First-principles data

Crystal; System; Functional; Mean bond length from Hf to the ligand's alcohol O [Å]; Mean hafnium–carboxyl oxygen bond length [Å]; Mean Hf–O(hydroxo) distance [Å]; Mean Hf–O(aqua) distance [Å]; Number of H-bonds donated to outer-shell waters; Number of H-bonds accepted from outer-shell waters
aqueous species Hf(C6H5O7)(OH)2(H2O)2⁻; "capped octahedral, singlet, ligand bound by 1 alcohol O and 2 carboxyl O, protonated at carboxyl O; ligand, in any protonation state: citrate"; B3LYP-D4/C-PCM with 12 explicit outer waters; 2.089; 2.219; 2.086; 2.256; 4; 9
aqueous-phase [Hf(C4H3O6)(OH)(H2O)4]; "square antiprismatic, singlet, ligand bound by 1 alcohol O and 2 carboxyl O, protonated at alcohol O; ligand, in any protonation state: L-tartrate"; B3LYP-D4/C-PCM with 12 explicit outer waters; 2.104; 2.215; 2.135; 2.288; 6; 7